OH adsorbed on the clean Ti(0001) surface (undissociated, 0.84 molecules/nm²) was studied in vdW-DF2 (remark: the same calculation in r2SCAN+rVV10 missed its lab check; at best metastable, as a reacted form is lower in r2SCAN+rVV10), where its adsorption energy, negative when adsorption is favourable equals -5.52 eV. Al(CH$_3$)$_2$Cl adsorbed on Al-terminated γ-TiAl(110) was studied in r2SCAN+rVV10//rev-vdW-DF2 (remark: the same calculation in rev-vdW-DF2 missed its lab check; the slab's lower magnetic state isn't used), where its surface binding energy of the adsorbate, E$_b$ (negative if bound) equals -1.48 eV and its E$_{form}$ using solid Al and CH$_4$, HCl and H$_2$ gases as references equals -1.26 eV. ZnEt2 adsorbed on amorphous InGaZnO4 with 6.9 OH per nm² (coverage 0.43 per nm², intact) was studied in HSE06-D3//r2SCAN+rVV10 (remark: not checked against measurements; one small patch, and a learned potential made the glass; the surface is metastable, as it has a lower form), where its adsorption energy, negative when adsorption is favourable equals -1.25 eV. Within RPBE-D3//r2SCAN+rVV10, TiF$_4$/a-SiO$_2$ with 4.1 surface OH groups per nm² (undissociated, 0.69 molecules/nm²) (remark: the same calculation in r2SCAN+rVV10 missed its lab check; one small patch, and a learned potential made the glass; the surface is metastable, as it has a lower form) is found to have an adsorption energy, negative when adsorption is favourable of -0.59 eV.